a free-standing (100) film of 5 cation layers cut from monoclinic (P21/c) HfO2, bare by one-shot HSE06 on r2SCAN+rVV10 orbitals and geometries (remark: this method missed its lab check; the k-mesh can miss a band edge) → bulk-referenced ionization potential on the side with the higher vacuum level 8.68 eV, bulk-based ionization potential (IP) of the surface with lower E_vac 8.43 eV